We ran r2SCAN with HSE06 band edges on v_W in tetragonal Sr₂MgWO₆ and found that its trap level Et − Ev (3+/4+) is 0.52 eV.
When intermetallic Ti₂V₂Zn (I4/mmm) is calculated with r2SCAN+SOC, the magnetic anisotropy energy density is 0.023 MJ/m³ and the anisotropy energy E_ani is 0.0054 meV per magnetic atom.
When the lanthanum cobalt iridium oxide LaCoIrO₆ (P312) is calculated with r2SCAN+U, the one-dimensional r.m.s. amplitude of vibration of lanthanum atoms at 0 K is 0.036 Å, the one-dimensional r.m.s. amplitude of vibration of cobalt atoms at 0 K is 0.035 Å, the one-dimensional r.m.s. amplitude of vibration of iridium atoms at 0 K is 0.027 Å and the one-dimensional r.m.s. amplitude of vibration of oxygen atoms at 0 K is 0.056 Å.
We ran r2SCAN+U shifted to the HSE06 gap on the thallium zinc molybdenum fluoride TlZnMoF₆ (Imma) and found that its direct-transition absorption onset at α = 10 × 10⁴ cm⁻¹ is 5.71 eV.
We ran HSE06 on Inᵢ in zinc indium selenide Zn₃In₂Se₆ (R3) and found that its trap level Et − Ev (1+/3+) is 1.54 eV and its trap depth Ec − Et (1+/3+) is 0.34 eV.
We ran r2SCAN on AgGaGeS₄ (I4̄) and found that its Ag c-axis RMS displacement at 298 K is 0.154 Å, its 298 K rms displacement ⟨u_⊥c²⟩^(1/2) of silver atoms is 0.152 Å, its Ga c-axis RMS displacement at 298 K is 0.105 Å, its 298 K rms displacement ⟨u_⊥c²⟩^(1/2) of gallium atoms is 0.101 Å, its Ge c-axis RMS displacement at 298 K is 0.094 Å and its 298 K rms displacement ⟨u_⊥c²⟩^(1/2) of germanium atoms is 0.102 Å.
When BaBiCr2O8 (C2/m) is calculated with HSE06, the largest magnitude of the magnetisation integrated over one Cr-centred atomic sphere is 0.76 μ_B.
We ran r2SCAN on Ca2PtZn3Ga4 (P-4m2) and found that its electric field gradient Vzz at Pt is -5.58 ×10²¹ V/m² and its EFG asymmetry parameter η at the Pt site is 0.00.